Calculated properties

Within r2SCAN shifted to the HSE06 gap, SrGaNpO6 [P-31c, trigonal] is found to have an ordinary index no at 589 nm (E ⊥ c) of 2.17 and a refractive index nc at 589 nm of 2.01.

Ac(SeO4)Cl [C2/m, monoclinic] was studied in DFT (r2SCAN), where its Cl quadrupolar coupling constant CQ (absolute value) equals 5.52 MHz and its position of the highest-frequency peak in the chlorine NQR spectrum equals 2.78 MHz.

Within DFT (r2SCAN), Y2Sc3Ru2 [C2/m, monoclinic] is found to have a DOS at the Fermi level of 0.94 per eV per atom.

Within r2SCAN+rVV10, NaBa4Ge3S10Cl [P63] is found to have a mean Bader charge on sodium atoms of 0.86 e, a mean Bader charge on barium atoms of 1.53 e, a mean Bader charge on germanium atoms of 1.41 e, a mean Bader charge on sulfur atoms of -1.04 e and a mean Bader charge on chlorine atoms of -0.85 e.